## germanium vacancy (V_Ge) near the interface of SiO2 with (110)-oriented Si0.75Ge0.25 biaxially strained to match silicon, 4.8 Å into the Si0.75Ge0.25 from interface 1, at a site bonded to 1 Ge + 3 Si
HSE results
remark: one site in one model; a nearby site is lower; a lower state of another sort isn't counted; the carrier is trapped on other atoms nearby; this method missed its lab check; includes rebonding
vertical charge transition level above the Si0.75Ge0.25 VBM (charge 0 → -1): 0.71 eV
ionic relaxation energy in charge state -1 after a vertical transition from charge state 0: 0.21 eV
vertical charge transition level above the Si0.75Ge0.25 VBM (charge -1 → 0): 0.08 eV
ionic relaxation energy in charge state 0 after a vertical transition from charge state -1: 0.42 eV
mass-weighted displacement ΔQ between charge states 0 and -1: 10.8 amu^½ Å

## interstitial H defect in the near-interface region of a HfO2/SiO2/Si0.75Ge0.25(001) stack with the Si0.75Ge0.25 strained to match Si, 0.0 Å into the Si0.75Ge0.25 from interface 1, the upper (001) face of Si0.75Ge0.25 against SiO2, bonded to 1 Ge + 1 Si at charge +1, bonded to 1 Si at charge -1
HSE results
remark: one site in one model; this method missed its lab check; includes rebonding
vertical charge transition level above the Si0.75Ge0.25 VBM (charge +1 → 0): 0.88 eV
ionic relaxation energy in charge state 0 after a vertical transition from charge state +1: 0.37 eV
vertical charge transition level above the Si0.75Ge0.25 VBM (charge 0 → +1): 0.15 eV
ionic relaxation energy in charge state +1 after a vertical transition from charge state 0: 0.35 eV
mass-weighted displacement ΔQ between charge states +1 and 0: 6.3 amu^½ Å